DFT results

Formula & Space group & System & Method & Remark & Computed band gap [eV] \\
\hline
Ni2AsBr & P-6m2 & at 5 GPa & DFT-PBEsol & - & 0.00 \\
trigonal K$_3$ClI$_2$ & P$\bar{3}$m1 & (11$\bar{2}$0) biaxial strain, ε$_∥$ = +2.4%, ε$_⊥$ = 0 & PBE0 & - & 5.34 \\
tetragonal ZrGeO$_4$ & P4/nbm & - & DFT (r2SCAN) & - & 4.10 \\
orthorhombic TiMoAl$_6$ & Cmmm & - & AM05 & - & 0.00 \\
orthorhombic TiNiSi & - & 9 GPa & DFT-PBEsol & - & 0.00 \\
cubic CoTi & Pm$\bar{3}$m & keeping the CoAl lattice & DFT-PBEsol & - & 0.00 \\
orthorhombic SnZnHgTe$_3$ & Imm2 & - & HSE06@PBE & - & 0.57 \\
orthorhombic Ba$_2$Fe$_4$S$_3$Se$_3$ & Amm2 & under +3% shear between [010] and [001] & optB88-vdW & doubtful & 0.00 \\